{"formula": "adsorbed CH3NCH on Ru(0001)", "xc": "optB88-vdW//rev-vdW-DF2", "remark": "the same calculation in rev-vdW-DF2 missed its lab check", "formation energy (against CH4(g), NH3(g) and H2(g)) [eV]": 1.26}
{"formula": "an O vacancy in amorphous In-Zn oxide (In:Zn = 1:5)", "case": "mean over 9 sites with 1 In + 3 Zn around the O site, Fermi level at the conduction band minimum, against ½O2", "xc": "HSE06", "remark": "a learned potential made the glass; not checked against measurements; some of its traps are shallow in r2SCAN, and may ionise in a larger cell", "formation energy (charge 0) [eV]": 3.55}
{"formula": "oxygen vacancy near the Al2O3/Al0.25Ga0.75N(0001) interface", "case": "interface 2 between Al0.25Ga0.75N (N face, (000-1)) and amorphous Al2O3, 3.9 Å into the Al2O3, 4 Al nearest neighbours, EF at VBM (Al0.25Ga0.75N), with respect to O2 molecules", "xc": "HISS", "remark": "one site in one model; not checked against measurements", "formation energy (charge +1) [eV]": 3.21, "formation energy (charge 0) [eV]": 7.15}
{"formula": "Al(C2H5)Cp adsorbed on Al-terminated θ-CuAl2(001)", "xc": "optB88-vdW//rev-vdW-DF2", "remark": "the same calculation in rev-vdW-DF2 missed its lab check; a bond is so stretched that an adsorbate may be little more than its pieces", "formation energy (against Al(s), CH4(g) and H2(g)) [eV]": 6.05}
{"formula": "missing oxygen atom in an amorphous InGaZnO4 network quenched at 270 K/ps", "case": "site-averaged, EF at the CBM, relative to ½O2", "xc": "DD-PBE0", "remark": "a learned potential made the glass; not checked against measurements; some of its traps are shallow in r2SCAN, and may ionise in a larger cell", "formation energy (charge 0) [eV]": 3.54}
{"formula": "Ir(CF3C(O)CC(CF3)O) adsorbed on Ir(111)", "xc": "r2SCAN+rVV10//rev-vdW-DF2", "remark": "the same calculation in rev-vdW-DF2 missed its lab check", "formation energy (against Ir(s), H2O(g), CH4(g), HF(g) and H2(g)) [eV]": 10.78}
{"formula": "cyclo[CCHCHCHCH] adsorbed on Rh(111) precovered with 3.0 I per nm²", "case": "1.01 nm² cell", "xc": "optB88-vdW//rev-vdW-DF2", "remark": "the same calculation in rev-vdW-DF2 missed its lab check on clean surfaces", "formation energy (against CH4(g) and H2(g)) [eV]": 5.00, "change in adsorption energy from the clean surface (positive if weaker) [eV]": 0.10}
{"formula": "vacant O site near the junction of HfO2 with the (001) surface of Si", "case": "3.8 Å into the amorphous HfO2 from interface 1, the upper (001) face of Si against HfO2, at a site bonded to 4 Hf, Fermi level at the VBM of Si, against O2 molecules", "xc": "HSE06", "remark": "one site in one model; not converged with the cell's size; a lower structure may be missing; not checked against measurements", "formation energy (charge +2) [eV]": 2.15}
{"formula": "O interstitial in amorphous In-Ga-O (In:Ga = 1:1)", "case": "at a site where it rests at charge 0 as a peroxide ion, with O bonded to Ga at 1.95 Å, and O bonded to Ga at 1.92 Å, Ga at 1.96 Å, Fermi level at the conduction band minimum, against ½O2", "xc": "HISS", "remark": "a learned potential made the glass; not checked against measurements, and a related check on crystals missed; one site in one model", "formation energy (charge 0) [eV]": 0.91, "formation energy (charge -2) [eV]": -1.75}
{"formula": "Ti(N(CH3)2)2 adsorbed on Si/Ti-terminated C54-TiSi2(131) (axes a < b < c)", "xc": "RPBE//rev-vdW-DF2", "remark": "the same calculation in rev-vdW-DF2 missed its lab check", "formation energy (against Ti(s), CH4(g), NH3(g) and H2(g)) [eV]": 2.15}
{"formula": "H_O in a-GaZnO (Ga:Zn = 1:1)", "case": "site-averaged, EF at the CBM, relative to ½O2 and ½H2", "xc": "DD-PBE0", "remark": "a learned potential made the glass; not checked against measurements; some of its traps are shallow in r2SCAN, and may ionise in a larger cell", "formation energy (charge -1) [eV]": 3.81}
{"formula": "O-site N in amorphous In-Zn mixed oxide ([In]:[Zn] = 1:2)", "case": "O site originally coordinated by three Zn (1.92, 1.99, 2.06 Å) and one In (2.28 Å), EF at the CBM, referenced to ½N2 and ½O2", "xc": "r2SCAN", "remark": "a learned potential made the glass; not checked against measurements, and a related check on crystals missed; a single hole may be bound too weakly; one site in one model", "formation energy (charge 0) [eV]": 4.20}
{"formula": "CH3CH2CH2C on Si-terminated Mo3Si(110)", "xc": "RPBE//rev-vdW-DF2", "remark": "the same calculation in rev-vdW-DF2 missed its lab check", "formation energy (against CH4(g) and H2(g)) [eV]": 4.08}
{"formula": "CHCHCH adsorbate on the Si termination of hexagonal MoSi2(10-11)", "xc": "RPBE//rev-vdW-DF2", "remark": "the same calculation in rev-vdW-DF2 missed its lab check", "formation energy (against CH4(g) and H2(g)) [eV]": 3.53}
{"formula": "SiH2Br adsorbed on Sc/Si-terminated ScSi(010) (axes c < a < b)", "xc": "optB88-vdW//rev-vdW-DF2", "remark": "the same calculation in rev-vdW-DF2 missed its lab check; a bond is so stretched that an adsorbate may be little more than its pieces; some starts fell apart, so it may be short-lived", "formation energy (against SiH4(g), HBr(g) and H2(g)) [eV]": -2.78}
{"formula": "C_i near the SiO2/4H-SiC(1-100) interface", "case": "0.2 Å into the 4H-SiC from interface 1, bonded to 1 C + 1 O at charge +2, bonded to 1 C + 1 O + 1 Si at charge -4, Fermi level at the VBM of 4H-SiC, against graphite", "xc": "HSE06", "remark": "one site in one model; includes a wider rearrangement of the stack; probably a metastable form; its depth differs with its charge; not checked against measurements", "formation energy (charge +1) [eV]": 1.14}